Calculated properties

- rhombohedral Mo₂PdTe₃Se₃ in R3: r2SCAN+rVV10 average DOS within approximately ±0.2 eV of the Fermi level 0.468 states/eV per atom, spin polarization around the Fermi energy 76.84 %, largest single-site spin moment (m_max) 1.769 μ_B
- hexagonal WC, +3% equibiaxial strain in (112̄0), other strain components zero: PBEsol average DOS within approximately ±0.2 eV of the Fermi level 0.142 states/eV per atom, E_strained − E_unstrained 56.13 meV atom⁻¹, ⟨σ∥⟩ (tension positive) 27.28 GPa
- cubic MgHfNiZn in F4̄3m, at the lattice parameters of MgHfPtZn: r2SCAN average DOS within approximately ±0.2 eV of the Fermi level 0.556 states/eV per atom, Fermi velocity averaged over the Fermi surface 4.161 10⁵ m/s, largest single-site spin moment (m_max) 0.000 μ_B, intraband plasma frequency ωp (isotropic average) 4.078 eV, directionally averaged resistivity–mean free path product 14.05 10⁻¹⁶ Ω m²
- AlB2-type YSi₂, +2.4% [11̄00] uniaxial strain: HSE06 average DOS within approximately ±0.2 eV of the Fermi level 0.478 states/eV per atom, Fermi velocity averaged over the Fermi surface 7.371 10⁵ m/s, σ (uniaxial, tension positive) -5.337 GPa